First-principles data

Crystal; Space group; Functional; Result
LaNi4ZnGa2; R-3m; r2SCAN; "plasma energy ħω_p 4.56 eV; √⟨v_F²⟩ 4.79 ×10⁵ m/s; ρ0 × λ 12.3 ×10⁻¹⁶ Ω m²; minimum plasma energy ħω_p 3.82 eV; Drude plasma energy (maximum over directions) 4.89 eV; figure of merit ρλ along the optimal transport axis 11.1 ×10⁻¹⁶ Ω m²"
MnPdVSe4; Cm; HSE06; calculated band-gap energy 0.00 eV
CeCl6In2Tl; R3, no. 146; r²SCAN+U shifted to the HSE06 gap; "ordinary refractive index at 589 nm 1.84; refractive index at 589 nm for light polarized along c 1.82"
MoO5P; P-1, no. 2; r²SCAN+U; "average partial charge on molybdenum by Bader partitioning 2.73 e; average partial charge on phosphorus by Bader partitioning 3.91 e; average partial charge on oxygen by Bader partitioning -1.33 e"